DFT results

crystal, space group, case, method, result
BaCaAs2O7, C2, -, r2SCAN+rVV10, formation energy per atom -2.28 eV atom⁻¹
hexagonal C1 Ge1 Lu2, P63/mmc, "wavelength: 450, thickness: 10", "r2SCAN+rVV10, from the optical spectrum", plasma frequency of the conduction electrons 4.73 eV
SrAu2Al2, P4/nmm, -, r2SCAN+rVV10, cell volume per atom 21.0 Å³ per atom
cubic cesium hexachlorogermanate, Fm-3m, -, time-dependent LDA, main peak position of the TDDFT energy-loss function 22.3 eV
tetragonal N5 Sc4 Ta1, I4/m, -, DFT (r2SCAN), formation energy per atom -2.04 eV atom⁻¹
trigonal C2 Na2 Pd1, P-3m1, -, "a learned potential, quasi-harmonic to first order, on a structure that the potential relaxed and DFT didn't", "orientationally averaged coefficient of linear thermal expansion α at 300 K from a machine-learned interatomic potential 21.9 ppm/K; MLIP-predicted mode-averaged Gruneisen parameter at T = 300 K 1.15; thermal pressure coefficient αK_T at 300 K (MLIP) 2.20 MPa/K; a-axis CTE at 300 K (MLIP) 35.7 ppm/K; αb (300 K, MLIP) 35.7 ppm/K; thermal expansion coefficient along the c axis at 300 K from a machine-learned potential -5.8 ppm/K"
orthorhombic C1 Cl1 Hg1 N1 S1, Pnma, -, r2SCAN+rVV10, mass density 4.64 g cm⁻³; formation energy ΔEcp relative to the most competing phases 268 meV per atom; E_coh per atom 3.59 eV atom⁻¹
Ti2B2O, R-3m, -, DFT-PBEsol, intrinsic resistivity at 300 K 14.7 μΩ·cm